When the (10-10) face of Ba3Fe2PtO9 (barium iron platinum oxide) (P63mc, hexagonal) (terminated by half a layer of Ba2Fe2, with O beneath, from the bulk band edges) is calculated with hybrid DFT (HSE06), the E_vac − E_VBM is 4.5 eV.